Calculated properties

Crystal & Space group & Theory & Absorption edge at α = 10 μm⁻¹ [eV] & Reflectivity R(λ = 589 nm) [%] & Real part of the complex refractive index at 589 nm & Optical constant k at λ = 589 nm & Real part of the complex refractive index at 193 nm & Optical constant k at λ = 193 nm \\
\hline
O3-NaScO$_2$ & R$\bar{3}$m, #166 & TPSS & 4.857 & 11.64 & 2.036 & 0.000 & 2.321 & 0.821 \\
TiZr$_2$S$_5$Se & Cm, #8 & rev-vdW-DF2 & 1.151 & 41.23 & 3.240 & 2.018 & 1.606 & 1.967 \\